DFT results

hydroxylated anatase TiO2(001) surface bearing 4.7 terminal OH/nm², after 0.8 OH/nm² were substituted by F, reaction OH(surface) + 1/2 F2(g) → F(surface) + 1/2 O2(g) + 1/2 H2(g), surface unit cell of 1.28 nm² by HSE06//r²SCAN+rVV10 (remark: not checked against measurements) => mean reaction energy (from zero up to this coverage) -0.77 eV